formula; space group; theory; electron density-of-states effective mass [m_e]; effective density of states in the conduction band at 300 K [cm^-3]; ΔE to next CB [eV]; effective mass of holes [m_e]; mh* (DOS) [m_e]; effective density of states in the valence band at 300 K [cm^-3]
Li2Sr3Mg2Bi4; P-3m1; r²SCAN+rVV10; 1.1; 2.8e+19; 0.16; 0.42; 0.67; 1.4e+19